With PBEsol, we obtain for the (010) surface of ScZrGa2Ge2 (Amm2) (9.7 Å film) an E_vac − EF of 4.1 eV.